Simulation summary

According to r2SCAN+rVV10, Ca1 F6 Sr2 (#164) has a magnetic moment per atom of 0.00 μ_B/atom. At the r2SCAN level, MnRhGe (Pnma) shows a magnetic moment per atom of 1.31 μ_B/atom. At the HSE06 level, La9Ni5O19 (Fmm2) (remark: the magnetic order is undecided) shows a magnetic moment per atom of 0.03 μ_B/atom. At the r2SCAN level, Co4 Fe5 (#139) shows a magnetic moment per atom of 2.39 μ_B/atom. At the r2SCAN level, N5 Nb2 V2 (#88) shows a magnetic moment per atom of 0.00 μ_B/atom. According to r2SCAN+rVV10, Al4 As1 Sb3 (#215) has a magnetic moment per atom of 0.00 μ_B/atom. At the r2SCAN level, kesterite Ag₂ZnGeS₄ shows a magnetic moment per atom of 0.00 μ_B/atom. At the r2SCAN level, Ga2 Hf1 S2 Se2 (#164) shows a magnetic moment per atom of 0.00 μ_B/atom. At the MS2 level, CaIn3 (Pm-3m) shows a magnetic moment per atom of 0.00 μ_B/atom. At the r2SCAN level, Co1 Lu3 (#62) (remark: the magnetic order is undecided) shows a magnetic moment per atom of 0.00 μ_B/atom. According to r2SCAN, Ir3Cu3Ga8 (Pm-3m) has a magnetic moment per atom of 0.00 μ_B/atom. At the r2SCAN level, Ba1 P2 Zr1 (#166) shows a magnetic moment per atom of 0.00 μ_B/atom.